Calculated properties

When the (100) surface of C6H12N2NiO6 [P21] (ending in H (out of CH2) over half a plane of H, OH (out of COH), C (out of COH), half a plane of H, CH (out of CH2), C, H and N) is calculated with r2SCAN+U+rVV10, the γ_surf is 0.22 J/m^2.
We ran HSE06 on the K_i defect in α-quartz SiO2 (remark: the host may rearrange around K_i(-1); shallow levels aren't counted) and found that its most negative stable charge state is -1 e.